Calculated properties

* Hf$_2$SiGeO$_8$ in Pmma: HSE06+BSE n(589 nm) with excitonic effects 2.021
* Sr$_2$ZnO$_2$I$_2$ in C2/m: HSE06+BSE n(589 nm) with excitonic effects 2.248
* Ca$_2$GeO$_4$ (calcium orthogermanate) in Ama2: HSE06+BSE n(589 nm) with excitonic effects 1.928
* Pb$_2$HfTiO$_6$ in P4/mmm, P4/mmm order with 67% unlike pairs: HSE06+BSE n(589 nm) with excitonic effects 2.752
* Ge$_4$SF$_6$ in R3: HSE06+BSE n(589 nm) with excitonic effects 2.411
* Ba$_2$GeO$_4$ (barium orthogermanate) in Ama2: HSE06+BSE n(589 nm) with excitonic effects 1.938; vs lab value: Ba2GeO4 (orthorhombic, Pnma): refractive index = 1.87 (at 589 nm, greatest principal value)
* CdZn$_3$S$_3$Se in Cm, on the lattice of MgZn3S3Se: G0W0+BSE n(589 nm) with excitonic effects 2.541
* PbZrO$_3$ (lead zirconate) in P2$_1$/m: HSE06+BSE n(589 nm) with excitonic effects 2.643; vs lab value: PbZrO3 (Pbam): refractive index = 2.16 (at 589 nm, least principal value)
* YScCu$_2$O$_4$ in P$\bar{3}$m1, -3.6% biaxial strain in the (0001) plane, other dimensions held: HSE06+BSE n(589 nm) with excitonic effects 2.420
* Ga$_2$SiGeO$_6$ in P31m, at 6 GPa: HSE06+BSE n(589 nm) with excitonic effects 1.933
* high-temperature barium metasilicate, at 1.5 GPa: HSE06+BSE n(589 nm) with excitonic effects 1.788; vs lab value: BaSiO3 (P212121) at ambient pressure: refractive index = 1.67
* BaAl$_2$HfO$_6$ in R32: G0W0+BSE n(589 nm) with excitonic effects 2.082
* C$_8$H$_4$N$_2$ in P2$_1$/c, at 4.5 GPa: G0W0+BSE n(589 nm) with excitonic effects 1.959
* thortveitite-type indium disilicate, -1.6% uniaxial strain along [001]: HSE06+BSE n(589 nm) with excitonic effects 1.892
* C$_{12}$H$_{14}$Cl$_2$N$_2$O$_8$ in P$\bar{1}$, at 4.5 GPa: G0W0+BSE n(589 nm) with excitonic effects 1.760
* SrZrO$_3$ (strontium zirconate) in Cmcm: HSE06+BSE n(589 nm) with excitonic effects 2.168
* wolframite-type gallium tantalate in P2/c, -1% biaxial strain in the (010) plane: HSE06+BSE n(589 nm) with excitonic effects 2.256
* CaGaNO in Pca2$_1$: HSE06+BSE n(589 nm) with excitonic effects 2.170
* Ge$_3$Cl$_2$Br$_4$ in P$\bar{3}$m1, +3.6% biaxial strain in the (0001) plane: HSE06+BSE n(589 nm) with excitonic effects 2.662
* MgC$_2$ (magnesium acetylide) in P4$_2$/mnm, -0.75% biaxial strain in the (110) plane: G0W0+BSE n(589 nm) with excitonic effects 2.025
* SbInO$_3$ in Pnma: G0W0+BSE n(589 nm) with excitonic effects 2.561
* fluorite-type silica in Fm$\bar{3}$m: G0W0+BSE n(589 nm) with excitonic effects 2.033; vs lab value: SiO2 (quartz, P3121): refractive index = 1.5442 (at 589 nm, 293 K)
* BaSrZr$_2$O$_6$ in R3m, at 20 GPa: HSE06+BSE n(589 nm) with excitonic effects 2.199
* GaScAl$_2$N$_4$ in I$\bar{4}$m2: HSE06+BSE n(589 nm) with excitonic effects 2.621